First-principles data

## tin ditelluride (Fd-3m)
PBE+D3(BJ) results
volume: 31.7 Å³ per atom